- SiOCH, modeled as methylated amorphous SiO<sub>2</sub> with 2.8 Si-CH<sub>3</sub> and 1.4 OH per nm², inhibitor layer of phenol (bound by phenol → C6H5O* + H*, opening a bond of the surface), in-plane cell area 1.45 nm²: ωB97M-V//r2SCAN+rVV10 (remark: r2SCAN+rVV10 missed its lab check on layers' densities and losses; one patch of a glass that a learned potential made; the slab may have a lower form; this layer may not form) ΔE<sub>rxn</sub> per added molecule, 0 → 0.7 nm⁻² -0.97 eV, ΔE<sub>rxn</sub> per added molecule, 0.7 → 1.4 nm⁻² -0.72 eV, ΔE<sub>rxn</sub> per added molecule, 1.4 → 2.1 nm⁻² -1.18 eV, ΔE<sub>rxn</sub> per added molecule, 2.1 → 2.8 nm⁻² -0.56 eV, ΔE<sub>rxn</sub> per added molecule, 2.8 → 3.4 nm⁻² -0.76 eV